First-principles data

trigonal O6 Sn1 V2 (P-31m) / r²SCAN / log moment slope with log volume: 0.54 / hydrostatic bulk modulus: 224 GPa